Computed values

| Crystal | Space group | Case | Functional | Remark | Quadrupole coupling eQVzz/h of ⁵⁵Mn [MHz] |
|---|---|---|---|---|---|
| wurtzite GaN | P63mc | Ge on Ga's site next to Mn on Ga's site, charge 0, spin 5/2, about C1 symmetry, nucleus: Mn with 4 N at 2.06 to 2.11 Å, part of the defect and with the most spin | r2SCAN on HSE06 geometries | not checked against measurements | 16.5 |